Calculated properties

Calculations on Cs$_2$OTe$_2$ [Cc] with r2SCAN+rVV10 yield a formation energy per atom of -1.1 eV/atom.

With Boltzmann equation in r2SCAN, we obtain for aluminium antimonate (AlSbO$_4$) [P2$_1$/c] a fraction of the phonon thermal conductivity carried by interband tunneling at room temperature (r2SCAN BTE) of 1.13 %, an anisotropy factor κ$_{lat}$(max)/κ$_{lat}$(min) at room temperature from the BTE with the r2SCAN meta-GGA of 1.59, a r2SCAN BTE phonon thermal conductivity κ$_{ph}$ in the direction of poorest heat conduction at room temperature of 20.02 W/(m·K), a mean relative spectral width of the phonon modes at room temperature from Boltzmann transport theory at the r²SCAN level of 0.89 % and a lattice thermal conductivity (κ$_{xx}$ + κ$_{yy}$ + κ$_{zz}$)/3 at room temperature (r2SCAN, BTE) of 24.36 W/(m·K).

With r²SCAN, we obtain for Ir$_3$CoNi$_2$S$_8$ [R-3m] a magnetization M of 0.0 μB/atom.

With r2SCAN+U, we obtain for Ni$_2$F$_5$ [C2/c] a cell volume per atom of 11 A^3/atom.

Calculations on RuVP [F-43m] with r²SCAN yield a compression modulus of 216 GPa.

With r²SCAN, we obtain for Ga$_2$ZnIr [P4$_2$/mnm] a density of 9.40 g/cm³, an energy above the lowest-energy combination of other phases of -37 meV atom⁻¹, an E$_{coh}$ of 4.00 eV/atom and a density of states at the Fermi energy of 0.06 per eV per atom.

Calculations on Au$_3$La$_3$Sb$_4$ [I-43d] (temperature: 300, bands: hse06, carriers: electrons, doping: 19) with AMSET without the carriers' screening of phonons (r2SCAN's bands fitted to HSE06's, with spin-orbit coupling) yield an AMSET-calculated electron mobility μ$_e$ at room temperature of 427 cm²/(V s), an AMSET electron mobility along the second-best axis at room temperature of 427 cm²/(V s), a POP share of the total electron scattering rate at room temperature (pure crystal) of 97 %, an intrinsic electron–polar-phonon scattering rate at room temperature of 13.1 per ps, a μ$_e$ (n = 10¹⁹ cm⁻³, 300 K, AMSET) of 312 cm²/(V s) and an electrical conductivity σ calculated with AMSET for 10¹⁹ cm⁻³ electron doping at room temperature of 500 S/cm.

With r²SCAN, we obtain for AgYTe$_2$ [P-42$_1$m] a theoretical smallest direct gap of 1.15 eV.

Calculations on Pa$_3$NaO$_8$ [Pm-3m] (temperature: 300) with r²SCAN yield a maximum directional lattice thermal conductivity at room temperature from the Boltzmann transport equation with r2SCAN of 7.91 W/(m·K), a direction-averaged phonon thermal conductivity of the isotopically pure crystal at room temperature from the Boltzmann transport equation with r2SCAN of 7.92 W/(m·K), a four-phonon scattering rate of heat-carrying phonons normalized to their total rate at room temperature (Boltzmann equation, r2SCAN functional) of 5.6 %, a phonon mean free path at 50% cumulative lattice thermal conductivity at room temperature (BTE, r2SCAN) of 15.4 nm, a lattice thermal conductivity along the a axis at room temperature from the Boltzmann transport equation with r2SCAN of 7.91 W/(m·K) and a lattice thermal conductivity along the b axis at room temperature (BTE, r2SCAN) of 7.91 W/(m·K).

With Boltzmann equation in PET-MAD, on a structure that the potential relaxed and DFT didn't, with Zn's mass set to 200.6, we obtain for Ga$_2$ZnSiSb$_4$ [I-42m] (temperature: 300, mass of: Zn, mass: 200.6) a κ$_C$/(κ$_P$ + κ$_C$) at room temperature (MLIP-based phonon BTE, mass substitution on one element) of 0.71 %, a 4ph share of the total scattering rate of heat-carrying phonons at room temperature (phonon BTE with an ML potential, mass substitution on one element) of 10.4 %, a Λ$_{50}$ at room temperature (phonon BTE, MLIP, mass of one element changed) of 392.2 nm, an a-axis lattice thermal conductivity at room temperature (BTE, machine-learned potential, atomic mass of one element modified) of 14.07 W/(m·K), a lattice thermal conductivity along the b axis at room temperature from the Boltzmann transport equation using a machine-learning potential with the atomic mass of one element changed of 14.07 W/(m·K) and a lattice thermal conductivity along the c axis at room temperature (BTE, machine-learning potential) with the atomic mass of one element changed of 13.50 W/(m·K).

Calculations on a (301)-oriented surface of ZnRb$_2$SiTe$_4$ [I-42m] with r²SCAN yield a surface formation energy of 0.3 J/m2.

Calculations on Ga$_4$In$_4$Tl$_2$Te$_{19}$ [P-4] with r²SCAN yield a formation energy per atom of -0.3 eV/atom.

Calculations on a (100)-oriented surface of TaAuAg$_2$Te$_4$ [P-42m] with r2SCAN+rVV10 yield a surface formation energy of 0.4 J/m2.

Calculations on AlSbTeS$_2$ [Cmc2$_1$] with optB88-vdW yield a cell volume per atom of 27 A^3/atom.

With r²SCAN, we obtain for Ti$_2$B$_2$N [R-3m] a formation energy per atom of -1.4 eV/atom.

Calculations on Rh$_5$Sc$_4$Ca [P4/mmm] with r²SCAN yield a magnetization M of 0.0 μB/atom.